Calculated properties

With TM, we obtain for RhPd in I41/amd a DOS near EF (about ±0.2 eV) of 1.699 states/eV per atom and a ⟨vF⟩ of 3.005 10⁵ m/s.
Calculations on Ti6PtIn in Pm-3 (at 6 GPa) with DFT-r2SCAN yield a DOS near EF (about ±0.2 eV) of 1.047 states/eV per atom.
With DFT-r2SCAN, we obtain for WCo4Al5 in P4/mmm (remark: doubtful: the cells may be in different spin or electronic states, so their differences needn't come from the stated change) a DOS near EF (about ±0.2 eV) of 0.333 states/eV per atom.
Calculations on Gd2CoAl4Si2 in I4/mmm (+1.5% shear strain between [110] and [001]) with DFT-PBEsol yield a DOS near EF (about ±0.2 eV) of 0.376 states/eV per atom, a spin polarisation of the electronic states near the Fermi level of -27.22 %, a largest single-site spin moment (m_max) of 6.829 μB, a strain energy per atom of 0.734 meV/atom and a shear stress σs of 0.878 GPa.
Calculations on Fe4Pt in I4/m with MS2 yield a DOS near EF (about ±0.2 eV) of 0.603 states/eV per atom, a spin polarisation of the electronic states near the Fermi level of -35.90 % and a largest single-site spin moment (m_max) of 2.705 μB.
Calculations on Ti2Pd3NiGe3 in Amm2 (+1.5% biaxial strain in the (001) plane) with DFT-r2SCAN yield a DOS near EF (about ±0.2 eV) of 0.874 states/eV per atom, a strain energy per atom of 4.554 meV/atom and a direction-averaged in-plane stress σip (positive for tension) of 3.274 GPa.
Calculations on TiCo8 in I4/mmm (-2.4% strain along [001], no Poisson relaxation) with DFT-PBEsol yield a DOS near EF (about ±0.2 eV) of 1.131 states/eV per atom, a spin polarisation of the electronic states near the Fermi level of -58.37 %, a largest single-site spin moment (m_max) of 1.346 μB and a tension-positive uniaxial stress of -7.787 GPa.
Calculations on Ti3Al7 in C2/m (biaxially strained by -3.6% in the (001) plane, cell otherwise fixed) with DFT-r2SCAN yield a DOS near EF (about ±0.2 eV) of 0.427 states/eV per atom, a strain energy per atom of 41.16 meV/atom and a direction-averaged in-plane stress σip (positive for tension) of -12.39 GPa.